DFT results

Compound; Space group; Method; Pressure coefficient dω/dp of the highest optical phonon [cm-1/GPa]; Grüneisen parameter γ_i of the highest-wavenumber mode; Lowest Grüneisen parameter among modes from 50 cm-1 upward; Bulk modulus (K) [GPa]
Y3Si4; Cmcm; r2SCAN; 6.5; 1.40; -0.1; 79
Ba4BiO6; R-3c; r2SCAN; 5.9; 0.98; 0.89; 76
ilmenite-type ZnSnO3; R-3; r2SCAN; 4.9; 1.28; 0.44; 166
MgHg2Cd2Se5; I-4m2; r²SCAN+rVV10; 6.2; 1.11; -2.0; 53